F-terminated m-HfO2(-111) (18.3 F nm⁻²), surface Hf atom (bonded to 5 F and 3 O; 2.1 Å below the adsorbate-free surface's top heavy atom) beside reacted HfI4 (split into HfI3 (on F) and I (on Hf)), coverage 0.76 per nm² by r²SCAN ΔSCF on r²SCAN+rVV10 geometries (remark: its lab check passed, but had no case like this; the surface is metastable, as it has a lower form; other products may be lower; less sure for a transition metal in a compound) -> core-level Hf 4f7/2 binding-energy shift (relative to the substrate's own line) 0.43 eV, initial-state part of the Hf 4f7/2 shift (relative to the substrate's own line) 0.07 eV, final-state (screening) part of the Hf 4f7/2 shift (relative to the substrate's own line) 0.36 eV